Within RPBE//r²SCAN+rVV10, the etch reaction CoCl2(s) + 2 Hacac(g) → Co(acac)2(g) + 2 HCl(g) of CoCl2(s) (R-3m) (remark: only r2SCAN+rVV10 has a lab check's verdict; another spin state is close in energy) is found to have a ΔE_overall per atom removed of 0.70 eV. antiparallel bilayer HfSe2 sliding from AbC AcB to AbC BaC stacking (+4% in-plane biaxial strain, sites labeled bottom to top, uppercase for anions and lowercase for cations) was studied in LDA (remark: not checked against measurements), where its unit-cell parameter frozen at the single-layer value for the imposed strain equals 3.821 Å, its change in the electrostatic potential offset (upper vacuum plateau minus lower) equals -126.7 mV, its switchable 2D polarisation (half the magnitude of the change in vertical dipole per unit area) equals 0.561 pC/m, its sliding barrier ΔE equals 12.89 meV per unit cell, its sliding energy barrier per unit area equals 1.019 meV/Å² and its max. interlayer shear stress equals 235 MPa. antipolar orthorhombic (Pbca) HfO2 with Zr on 50% of the cation sites, with the dopants filling adjacent cation planes in turn, normal to the polar phase's a axis (stress-free, Hf16Zr16O64 cell) was studied in GGA-PBEsol (remark: not checked against measurements), where its energy above the polar orthorhombic phase (Pca2_1) equals -14.1 meV per formula unit. the gas-phase ion-pair formation e⁻ + nBuOH → CH3CH2CH2CH2O⁺ (rearranged) + H⁻ + e⁻ (parent molecule: 1-butanol) was studied in B2GP-PLYP-D3(BJ)//ωB97X-D3(BJ) (remark: not checked against measurements), where its thermodynamic energy threshold E_thr at 0 K equals 9.85 eV.